r2SCAN with semicore states run on am-In₂O₃, In atom (bonded to 5 O at 2.04 to 2.36 Å), melt-quench model no. 1, without defects (remark: such values missed their lab check, which had only other elements; a learned potential made the glass) finished: ¹¹⁵In quadrupole coupling C_Q (eQV_zz/h) = -295 MHz
harmonic transition-state theory on rev-vdW-DF2 run on reaction Rh(Me-amd)* + H* → Rh* + HMe-amd* on Rh(111), HMe-amd: N,N'-dimethylacetamidine, Me-amd: N,N'-dimethylacetamidinate (remark: this method missed its lab check on barriers; the saddle is only one stage's, and another may be higher; DFT didn't follow the whole path) finished: base-10 logarithm of the per-site forward rate constant in s⁻¹ at 200 °C and unit coverages = 7.0, base-10 logarithm of the per-site forward rate constant in s⁻¹ at 300 °C and unit coverages = 8.2, base-10 logarithm of the per-site forward rate constant in s⁻¹ at 400 °C and unit coverages = 9.0, log10 of the reverse rate constant in s⁻¹ at 300 °C, per site at unit coverages = 11.1
CCSD(T)//ωB97X-D3(BJ) run on gas-phase reaction e + SiF₂ClBr → SiFClBr + F⁺ + 2e (remark: not checked against measurements) finished: thermodynamic threshold (T = 0 K) = 24.08 eV
DFT (r2SCAN) run on V_O in an W(110)/a-Al₂O₃/W(110) stack with 6.2 extra O atoms per nm², amorphous Al₂O₃ region, 7.9 Å away from the last atomic plane of the electrode at interface 2, bonded to 3×Al, 8.8×10¹³ cm⁻² (remark: one site in one model; unstable Bader basins) finished: electron transfer to the electrode from the defect (QTAIM/Bader), number of electrons = 1.10
r2SCAN+rVV10 run on antipolar orthorhombic (Pbca) HfO2 with Ga on 18.8% of the cation sites and compensating vacancies on 4.69% of the O sites, stress-free, one quasi-random Hf26Ga6O61 cell finished: average Bader charge of Ga = 1.99 e, average Bader charge of Hf = 2.72 e, average Bader charge of O = -1.36 e
r2SCAN + defect scattering theory run on Al3Hf [I4/mmm], interstitial Hf, having pushed one Al off its site, D022 structure (remark: not checked against measurements; less reliable, as a host atom has left its site) finished: orientationally averaged specific residual resistivity (dilute limit) = 18.9 μΩ cm per at.%, Δρ0,a/c in the dilute limit = 18.9 μΩ cm per at.%, specific residual resistivity along the c axis (dilute limit) = 18.8 μΩ cm per at.%
hybrid DFT (HSE06) run on Ga1 In1 O4 Zn1 [R3m], boron-for-zinc substitution, ordered model, q = +1 (remark: its small supercell probably lowers the symmetry) finished: B self-force constant along the softest principal axis = 20.3 eV/Å², middle eigenvalue of the on-site force-constant matrix of B = 20.7 eV/Å², on-site force constant of B along the stiffest direction = 20.8 eV/Å²
r2SCAN-D4//ωB97X-D3(BJ) run on the gas-phase dissociative ionization e⁻ + MgCl(NHtBu) → MgCl + NHtBu⁺ (rearranged) + 2 e⁻ (remark: not checked against measurements) finished: thermodynamic threshold (T = 0 K) = 8.08 eV
TASK run on Ga dangling bond (backed by three N) with added H near the interface of SiO2 on GaN(1-100), distance from interface 1 into the GaN: 0.6 Å (remark: one site in one model; shallow levels aren't counted; a lower structure may be missing; the passivant doesn't stay bonded at the defect; the defect moves or rebonds away from this site) finished: charge state with minimum formation energy at the GaN VBM = 2 e, lowest-energy charge state with the Fermi level at the GaN CBM = 0.00 e
transition-state theory on rev-vdW-DF2//r2SCAN+rVV10 run on amorphous HfO2 with 6.7 OH per nm², reaction O-H* + MoOF4 → O-MoOF3* + HF, 1.19 nm² cell, gas at 10 Pa (remark: not checked against measurements; one patch of a glass that a learned potential made) finished: kB T² d ln k_des/dT for the gaseous product at 250 °C = 0.63 eV, log10 of the first-order rate constant for desorption of the gaseous product in s⁻¹ at 250 °C = 10.9
DFT (r2SCAN) run on Mo2C [Pbcn], Co migration by the vacancy mechanism, on Mo's site, paired with a vacancy of Mo, axes a < c < b, rich limits set by the pure elements or spontaneous vacancies, ignoring other compounds (remark: this method missed its lab check; a lower path may be missing; diffusion in real samples may be far faster) finished: diffusion activation energy at the equilibrium vacancy concentration under Mo-rich conditions = 4.85 eV, diffusion activation energy at the equilibrium vacancy concentration under C-rich conditions = 4.60 eV
rev-vdW-DF2//r2SCAN+rVV10 run on acetylacetone (enol) adsorbed on bare α-MoO3(010), adsorbed without dissociation, 0.77/nm² finished: Ead (negative values indicate attraction to the surface) = -0.33 eV
DFT (r2SCAN) run on amorphous phase of In-Ga-Zn-O with 1:2:1 cation stoichiometry, Ga atom (bonded to 4 O; 3.02 Å from the defect) at interstitial H (charge +1; as a hydroxyl; nearest metals In at 2.5 Å, Ga at 2.5 Å, In at 2.6 Å, Ga at 3.0 Å and Ga at 3.0 Å) (remark: not checked against measurements; a learned potential made the glass; includes a lasting rearrangement of the glass; without the cell's charged background, about 0.2 eV higher per unit of positive charge; with the core hole its sign may differ) finished: initial-state gallium 1s core-electron binding energy minus its mean value in the film without defects = 0.49 eV, change in the atom's initial-state Ga 1s binding energy on introducing the defect = 0.11 eV
transition-state theory on HSE06-D3(BJ)//r2SCAN+rVV10 with a CCSD(T) cluster correction run on otherwise H-covered Si(110), reaction Si4H10(g) → Si2H5* + Si2H5* (dissociative adsorption) at two bonded surface atoms (bare Si and bare Si), 1.25 nm² cell (remark: r2SCAN+rVV10 missed its lab check on barriers; a lower path may exist; crowded by its periodic images) finished: log10[k(400 °C)/s⁻¹], starting from the adsorbed state = 7.9, log10[k(600 °C)/s⁻¹], starting from the adsorbed state = 9.0, log10[k(800 °C)/s⁻¹], starting from the adsorbed state = 9.7, log10[k(1000 °C)/s⁻¹], starting from the adsorbed state = 10.2
ωB97M-V/C-PCM//B3LYP-D4 run on the aqueous cleavage of the Si-Br bond of Si(SiH3)3-Br (a cluster model of silicon after a halogen's etch) by OH⁻, 3 further explicit waters, etchant at 1 mol/L, direct path with no adduct (remark: this method missed its lab check; rough, as its top isn't a saddle) finished: effective activation Gibbs energy at 25 °C (maximum rise above the lowest preceding minimum, reactants included) = 41.1 kJ/mol, log₁₀(k_TST/s⁻¹) per bond (25 °C, [etchant] = 1 M) = 5.6
transition-state theory on rev-vdW-DF2//r2SCAN+rVV10 run on bare Si₀.₅Ge₀.₅(100) in the p(2×2) buckled-dimer reconstruction, PH3 adsorbed, 10 Pa gas pressure, 1.22 nm² cell (remark: not checked against measurements; one random arrangement of the alloy) finished: log10(equilibrium coverage) of the molecularly adsorbed species at 250 °C, as a fraction of sites and with reactions neglected = -2.2
RPBE//r2SCAN+rVV10 run on Re(0001) with 1.0 Br/nm² on the terrace, etch step *ReBr + *Br → ReBr2(g) (the Re is an adatom, and takes Br from the terrace), surface unit cell of 1.05 nm² (remark: not checked against measurements; a higher saddle may lie on the way; the open-shell product is less sure) finished: overall activation energy with desorption included, taken as the largest climb from any state to a later one = 4.92 eV
transition-state theory on r2SCAN+rVV10 run on pristine W(110), reaction [C2H6N]* + Hf(NEtMe)4 → NEtMe* + [C2H6N]Hf(NEtMe)3 (Hf(NEtMe)4 = tetrakis(ethylmethylamido)hafnium) at a full inhibitor layer of bis(dimethylamino)dimethylsilane (bound by SiMe2(NMe2)2 → SiC4H12N* + C2H6N*; 1.3 per nm²), 10 Pa gas pressure, 1.48 nm² cell (remark: not checked against measurements; from a constrained structure, not a true saddle; with estimated vibrations) finished: lg(A/s⁻¹) for the forward reaction of the adsorbed reactant, T = 250 °C = 9.4, log10 k_fwd (k_fwd in s⁻¹, adsorbed reactant) at 250 °C = -19.3
rev-vdW-DF2 run on O adatom at the Se surface of suspended single-layer Janus 2H-MoSSe finished: preferred charge state when the Fermi level lies at the middle of the band gap = 0.00 e
r2SCAN+rVV10 run on acetylacetone (enol) adsorbed on Ru(0001), with a quarter layer of O in hcp hollows (2×2), adsorbed without dissociation, 0.99/nm² finished: surface distortion energy = 0.06 eV, deformation energy of the adsorbate = 0.19 eV, interaction energy (E_int) of the distorted fragments, adsorbate and surface = -1.56 eV, ΔEc,nl on adsorption (nonlocal dispersion term) = -0.48 eV
dielectric-dependent r2SCAN hybrid on r2SCAN geometries run on Ge [Fd3̄m], As on Ge's site at the 90° Shockley partial, Burgers vector 1/6⟨112⟩, line along ⟨110⟩, glide plane (111), core structure: glide set, with the double-period reconstruction, one defect per 16.1 Å of line (remark: the same calculation in r2SCAN missed its lab check in Si; an electronic state is unsure) finished: binding energy to the dislocation in charge state +1 (positive = attractive) = 0.22 eV
r2SCAN+rVV10 run on single oxygen atom adsorbed on a suspended SnO monolayer finished: preferred charge state when the Fermi level lies at the middle of the band gap = 0.00 e
HSE06-D3(BJ)//r2SCAN+rVV10 run on surface site with coordination number 5 on α-AlF₃(011̄2), reaction Al* + 3 F* + THF(g) → Al vacancy + AlF3(THF)(g) at a top Al atom (originally bonded to 5 F), surface unit cell of 1.92 nm² (remark: not checked against measurements) finished: ΔE_overall per atom removed = 3.55 eV
rev-vdW-DF2 run on bond scission of adsorbed HN(CH₃)₂ that gives CH₃NHCH₂* and H* on nickel (111) finished: breaking C-H bond distance at the TS = 1.50 Å, imaginary frequency of the transition state (magnitude, rigid slab) = 990 1/cm, transition-state net Bader charge of the adsorbate = -0.01 e, ΔE_ZPE‡ for the forward reaction = -0.18 eV